Computed values

Compound	Symmetry	Case	Functional	Remark	Result
MnAgSe2	R3m	(11-20) surface plane, 7.3 Å film	r²SCAN	not the ground state	magnetization M 1.00 μB/atom
Ga4ZnNi3Y2	P-4m2	neutral Ni-on-Y antisite defect, 30-atom cell, from the pure elements	HSE	doubtful: it includes the strain energy of another functional's geometry	defect formation energy 3.89 eV
HfTiGe2O8	Imm2	neutral Ge vacancy (site 1 of 2), 24-atom cell, from the pure elements	r2SCAN+D3(BJ)-ATM	doubtful: it includes the strain energy of another functional's geometry	defect formation energy 11.36 eV
Au3Pd	Pmm2	neutral interstitial H, 32-atom cell	optPBE-vdW	-	N(E) within ~0.4 eV of EF 0.342 states/eV per atom
half-Heusler PdMgSb	-	(1 1 0) surface plane, 19.9 Å film	GGA-PBEsol	-	work function Φ 4.41 eV
Al3PtMg3Ge2	P-62m	-	GGA-PBEsol	doubtful	N(E) within ~0.4 eV of EF 0.231 states/eV per atom
ordered W0.5Mo0.5CuAl4	P312	neutral interstitial B, 36-atom cell	GGA-PBEsol	-	N(E) within ~0.4 eV of EF 0.485 states/eV per atom
KNa2P	Pmmn	-	PET-OMat-S (machine-learned potential)	-	atomic volume 28.8 A^3/atom